Computed values

| compound | symmetry | functional | result |
|---|---|---|---|
| Y₂CoCuGe₄ | Amm2 | DFT (r2SCAN) | elastic constant (C44) 46.0 GPa; elastic constant (C55) 52.7 GPa; elastic constant (C66) 50.1 GPa |
| Ag₂CuF₄ | C2/m | DFT (r2SCAN) | elastic constant (C46) 0.9 GPa |
| NbNi₂S₃ | P2₁/m | r2SCAN+rVV10 | elastic constant (C44) 57.3 GPa; elastic constant (C55) 30.1 GPa; elastic constant (C66) 25.2 GPa; elastic constant (C15) 12.2 GPa; elastic constant (C25) 19.5 GPa; elastic constant (C35) 40.6 GPa |
| Y6Mg23Sb | Fm-3m | DFT (r2SCAN) | elastic constant (C11) 57.2 GPa; elastic constant (C12) 38.3 GPa; elastic constant (C44) 35.5 GPa |
| La2Pd2Au | Cmmm | DFT (r2SCAN) | elastic constant (C44) 10.1 GPa; elastic constant (C55) 31.9 GPa; elastic constant (C66) 7.3 GPa |
| Mg₄N₂S | Cmcm | DFT (r2SCAN) | elastic constant (C11) 252 GPa; elastic constant (C12) 26.4 GPa; elastic constant (C13) 32.9 GPa; elastic constant (C22) 222 GPa; elastic constant (C23) 67.9 GPa; elastic constant (C33) 200 GPa |
| Hf2ZrFeCu2Al3 | Amm2 | DFT (r2SCAN) | elastic constant (C11) 191 GPa; elastic constant (C12) 99.8 GPa; elastic constant (C13) 110 GPa; elastic constant (C22) 206 GPa; elastic constant (C23) 90.3 GPa; elastic constant (C33) 196 GPa |
| Ga₂S₃ (gallium sesquisulfide) | C2/m | r2SCAN+rVV10 | elastic constant (C44) -0.2 GPa; elastic constant (C55) 16.4 GPa; elastic constant (C66) 17.4 GPa; elastic constant (C15) 5.9 GPa; elastic constant (C25) 0.7 GPa; elastic constant (C35) 2.7 GPa |
| Sr₂SmCu₂NbO₈ | I4/mcm | DFT (r2SCAN) | elastic constant (C11) 306 GPa; elastic constant (C12) 105 GPa; elastic constant (C13) 76.8 GPa; elastic constant (C33) 207 GPa; elastic constant (C44) 59.9 GPa; elastic constant (C66) 106 GPa |
| Sr₂CuO₂(CO₃) | I4/m | DFT (r2SCAN) | elastic constant (C16) -0.8 GPa |
| Sr₃Pd₇Si₂ | R-3m | DFT (r2SCAN) | elastic constant (C11) 121 GPa; elastic constant (C12) 58.4 GPa; elastic constant (C13) 69.7 GPa; elastic constant (C33) 160 GPa; elastic constant (C44) 32.0 GPa; elastic constant (C14) 8.5 GPa |
| Ta₂NbC₂ | C2/c | DFT (r2SCAN) | elastic constant (C11) 463 GPa; elastic constant (C12) 160 GPa; elastic constant (C13) 179 GPa; elastic constant (C22) 409 GPa; elastic constant (C23) 152 GPa; elastic constant (C33) 456 GPa |
| Ca₄As₃ | Pbam | r2SCAN+rVV10 | elastic constant (C44) 30.8 GPa; elastic constant (C55) 33.3 GPa; elastic constant (C66) 33.4 GPa |
| LaMn₂SiN | Cmcm | DFT (r2SCAN) | elastic constant (C11) 185 GPa; elastic constant (C12) 44.6 GPa; elastic constant (C13) 76.6 GPa; elastic constant (C22) 193 GPa; elastic constant (C23) 32.2 GPa; elastic constant (C33) 184 GPa |
| SrLuCuS₃ | Cmcm | DFT (r2SCAN) | elastic constant (C11) 148 GPa; elastic constant (C12) 39.7 GPa; elastic constant (C13) 26.6 GPa; elastic constant (C22) 99.1 GPa; elastic constant (C23) 34.3 GPa; elastic constant (C33) 125 GPa |
| CsSbS₂ | P2₁/c | r2SCAN+rVV10 | elastic constant (C11) 24.2 GPa; elastic constant (C12) 14.4 GPa; elastic constant (C13) 12.8 GPa; elastic constant (C22) 36.9 GPa; elastic constant (C23) 17.1 GPa; elastic constant (C33) 55.3 GPa |
| ordered Sr₀.₂₅Ca₀.₇₅Pd₂ | R3m | DFT (r2SCAN) | elastic constant (C11) 155 GPa; elastic constant (C12) 76.3 GPa; elastic constant (C13) 70.4 GPa; elastic constant (C33) 161 GPa; elastic constant (C44) 34.0 GPa; elastic constant (C14) -8.5 GPa |
| Ca₃Pt₂As₄ | C2/m | DFT (r2SCAN) | elastic constant (C46) -8.3 GPa |
| Sr₃Pd₂Al₄ | C2/m | DFT (r2SCAN) | elastic constant (C44) 19.7 GPa; elastic constant (C55) 20.9 GPa; elastic constant (C66) 26.0 GPa; elastic constant (C15) -4.8 GPa; elastic constant (C25) -6.6 GPa; elastic constant (C35) -2.1 GPa |
| CaIrInGa | C2/m | DFT (r2SCAN) | elastic constant (C11) 92.5 GPa; elastic constant (C12) 48.9 GPa; elastic constant (C13) 42.2 GPa; elastic constant (C22) 104 GPa; elastic constant (C23) 88.6 GPa; elastic constant (C33) 102 GPa |
| LiFe(SeO₃)₂ | I-42d | r2SCAN+U | elastic constant (C11) 116 GPa; elastic constant (C12) 20.7 GPa; elastic constant (C13) 17.0 GPa; elastic constant (C33) 76.2 GPa; elastic constant (C44) 23.1 GPa; elastic constant (C66) 10.3 GPa |
| Ag₂SnAsSe₄ | P1 | DFT (r2SCAN) | elastic constant (C24) 4.5 GPa; elastic constant (C25) -0.3 GPa; elastic constant (C26) 5.0 GPa; elastic constant (C34) 0.8 GPa; elastic constant (C35) -4.9 GPa; elastic constant (C36) 1.6 GPa |
| Ti₃C₂Bi | P6₃/mmc | DFT (r2SCAN) | elastic constant (C11) 294 GPa; elastic constant (C12) 122 GPa; elastic constant (C13) 66.4 GPa; elastic constant (C33) 223 GPa; elastic constant (C44) 61.8 GPa |
| Cs6U5O12(AsO4)4 | P-1 | DFT (r2SCAN) | elastic constant (C11) 39.6 GPa; elastic constant (C12) 11.1 GPa; elastic constant (C13) 18.8 GPa; elastic constant (C22) 90.8 GPa; elastic constant (C23) 46.3 GPa; elastic constant (C33) 90.7 GPa |
| CrTaSe₄ | P2/m | r2SCAN+rVV10 | elastic constant (C44) 7.6 GPa; elastic constant (C55) 5.9 GPa; elastic constant (C66) 42.7 GPa; elastic constant (C15) 1.2 GPa; elastic constant (C25) -0.1 GPa; elastic constant (C35) 0.2 GPa |
| Sc2Pd2Ga | C2/c | DFT (r2SCAN) | elastic constant (C11) 170 GPa; elastic constant (C12) 102 GPa; elastic constant (C13) 78.7 GPa; elastic constant (C22) 122 GPa; elastic constant (C23) 111 GPa; elastic constant (C33) 156 GPa |
| RhI₃ (rhodium(III) iodide) | C2/m | r2SCAN+rVV10 | elastic constant (C11) 60.2 GPa; elastic constant (C12) 17.7 GPa; elastic constant (C13) 8.4 GPa; elastic constant (C22) 60.7 GPa; elastic constant (C23) 8.6 GPa; elastic constant (C33) 26.5 GPa |
| La₄Co₃FeO₁₂ | P-1 | r2SCAN+U | elastic constant (C11) 298 GPa; elastic constant (C12) 116 GPa; elastic constant (C13) 122 GPa; elastic constant (C22) 276 GPa; elastic constant (C23) 136 GPa; elastic constant (C33) 293 GPa |
| Gd₃NSe₃ | Pnma | DFT (r2SCAN) | elastic constant (C11) 99.3 GPa; elastic constant (C12) 38.5 GPa; elastic constant (C13) 39.1 GPa; elastic constant (C22) 129 GPa; elastic constant (C23) 41.4 GPa; elastic constant (C33) 92.0 GPa |
| CaPd₉Sn₂ | P4/mmm | DFT (r2SCAN) | elastic constant (C11) 173 GPa; elastic constant (C12) 123 GPa; elastic constant (C13) 125 GPa; elastic constant (C33) 174 GPa; elastic constant (C44) 67.8 GPa; elastic constant (C66) 62.2 GPa |
| SrLa₂Mg₃ | P4/mmm | DFT (r2SCAN) | elastic constant (C11) 39.9 GPa; elastic constant (C12) 26.4 GPa; elastic constant (C13) 21.3 GPa; elastic constant (C33) 41.0 GPa; elastic constant (C44) 28.1 GPa; elastic constant (C66) 31.8 GPa |
| Ba2LaZrO6 | C2/m | DFT (r2SCAN) | elastic constant (C44) 39.1 GPa; elastic constant (C55) 48.6 GPa; elastic constant (C66) 31.9 GPa; elastic constant (C15) -7.5 GPa; elastic constant (C25) -7.2 GPa; elastic constant (C35) -15.2 GPa |